r²SCAN predicts that trigonal V2W4Mo3 (space group P-3m1) has a magnetic moment of 0.0 Bohr magnetons per atom.
r²SCAN+U gives monoclinic Cu2MoO5 (space group C2/m) a compression modulus of 64 GPa.
RPBE predicts that tetragonal CePd2In6Sn(116) (space group I4/mmm) has a surface formation energy of 0.6 J/m^2.
r²SCAN+U predicts that cubic Ca3Cr2Ti3O12 (space group Ia-3d) (remark: the magnetic order is undecided) has a maximum local magnetic moment of 2.44 μ_B, a net magnetization of 0.07 T and a ferromagnetic stabilization energy relative to the lowest competing magnetic order of 0.0 meV per magnetic atom.
r²SCAN predicts that orthorhombic PrNiSi2(150) (space group Cmcm) (no spin) has a surface formation energy of 1.5 J/m^2.
r²SCAN gives CsCl-type HfRh a magnetic moment of 0.0 Bohr magnetons per atom.
r²SCAN gives the (100) surface of Sc3ZrN3 (space group I-43m) (remark: on (100), next to Zr) a r²SCAN barrier height ΔE‡ for dissociating adsorbed H2 of 0.06 eV and an ETS(H2 dissociation, r²SCAN) of -0.05 eV.
the study of a defect (r²SCAN, against HSE06's band edges) predicts that a Pt-for-Si substitution in 4H-SiC has a defect formation energy at mid-gap under the most favorable growth conditions of 5.63 eV and a defect formation energy at mid-gap on the lowest-energy site under the most favorable growth conditions of 5.63 eV.
r²SCAN predicts that monoclinic Sm2Pt9Al3 (space group C2/c) has a compression modulus of 179 GPa.
r²SCAN predicts that the (10-1) surface of RbZnPO4 (space group P21) has a surface formation energy of 0.5 J/m^2.
BEEF-vdW, on RPBE's structures gives the (001) surface of Sc2Co3Si5 (space group C2/c) an E_ads(O) from BEEF-vdW of -1.27 eV, an E_ads(N) from BEEF-vdW of -0.92 eV and a BEEF-vdW adsorption energy difference (N minus O) of 0.36 eV.
r²SCAN+rVV10 gives a neutral Te vacancy in YAgTe2 (space group P3m1) a change in net magnetic moment per vacancy of 0.00 μ_B.
r²SCAN predicts that orthorhombic Ba2Ni3N2 (space group Aea2) has a calculated bandgap energy of 0.0 eV.
r²SCAN+rVV10 predicts that tetragonal Ag2CdSiTe4 (space group I-42m) (no spin) has a mass density of 5.80 g/cc and a cohesive energy of 2.97 eV per atom.
r²SCAN+rVV10 gives AuIn5Se8 (space group P-42m) a formation energy of -0.6 eV per atom.
a search for surface states (r²SCAN+rVV10) predicts that triclinic Cu3AuIn4Te8 (space group P1) (remark: may differ on a face or cut of like energy; a narrow gap among heavy atoms, without spin-orbit coupling) has a calculated band gap narrowing due to unoccupied surface states of 0.00 eV, a calculated extension of filled surface states into the gap from the valence band edge of 0.00 eV and a calculated portion of the bandgap spanned by surface states of 0.00 eV.
r²SCAN predicts that rhombohedral Ta5Ni8(01-12) (space group R-3m) (no spin) has a surface formation energy of 2.5 J/m^2.
HSE predicts that tetragonal InAlSb2 (space group P-4m2) has a magnetic moment of 0.0 Bohr magnetons per atom.
r²SCAN gives rhombohedral Th2CN(10-14) (space group R-3m) an electron work function of 1.7 eV.
HSEsol predicts that Cu8In4Al4Te15I (space group P1) has a formation energy of -0.4 eV per atom.
r²SCAN+rVV10 gives orthorhombic Y2ZrPd3Al3(102) (space group Amm2) a surface formation energy of 1.6 J/m^2.
r²SCAN predicts that orthorhombic Y2Zn3 (space group Cmmm) has a magnetic moment of 0.0 Bohr magnetons per atom.
r²SCAN+U predicts that the (010) surface of Li2MnSiO4 (space group Pmn21) has an ionisation energy of 5.0 eV.
the study of a defect (r²SCAN+rVV10, against HSE06's band edges) gives an O-for-S substitution in monoclinic HgCd2S3 (space group Cc) a defect formation energy at mid-gap under the most favorable growth conditions of 1.06 eV.